First-principles data

TiMoSi (#189) | PET-OMat-S (machine-learned potential) (remark: without LO-TO splitting) | highest zone-center phonon 439 cm⁻¹
GaB2P3 (#156) | MACE-MPA-0 (machine-learned potential) (remark: without LO-TO splitting) | highest zone-center phonon 624 cm⁻¹